Simulation summary

Pd4SnAs (Pnma) by DFT (r2SCAN) -> net spin moment 0.00 μB/atom
MgPd (P4/mmm, No. 123) by DFT (r2SCAN) -> net spin moment 0.00 μB/atom
OPbRa₃ (P6₃/mmc, No. 194) by r2SCAN+rVV10 -> net spin moment 0.00 μB/atom
Co₃Ir (Pm3̄m, No. 221) by DFT (r2SCAN) -> net spin moment 1.75 μB/atom
Be₁₆Mg₄S₃Se₁₇ (P4̄m2, No. 115) by r2SCAN+rVV10 -> net spin moment 0.00 μB/atom
O₆TaV₂ (P1, No. 1) by r2SCAN+U -> net spin moment 0.00 μB/atom
Zr3SnO8 (P2) by hybrid DFT (HSE06) -> net spin moment 0.00 μB/atom
wurtzite aluminium phosphide (P6₃mc, No. 186) by DFT (r2SCAN) -> net spin moment 0.00 μB/atom
Ho₂Ir (Pnma, No. 62) by DFT (r2SCAN) (remark: 4f moments left out) -> net spin moment 0.00 μB/atom
BiLi₂MgPbSc (R3m, No. 160) by hybrid DFT (HSE06) -> net spin moment 0.00 μB/atom
aluminum monotelluride (P3̄m1, No. 164) by r2SCAN+rVV10 -> net spin moment 0.00 μB/atom
Ni2O(SO4) (C2/m) by DFT (r2SCAN) -> net spin moment 0.00 μB/atom
Cu₁₀O₆Sr (Aea2, No. 41) by r2SCAN+U -> net spin moment 0.00 μB/atom
Mg₂N₂OTa (P3̄m1, No. 164) by DFT (r2SCAN) -> net spin moment 0.00 μB/atom
ordered Zr₀.₅Ti₀.₅ (Amm2, No. 38) by DFT (r2SCAN) -> net spin moment 0.00 μB/atom
CdMnO₃ (Pnma, No. 62) by r2SCAN+U (remark: the magnetic order is undecided) -> net spin moment 0.60 μB/atom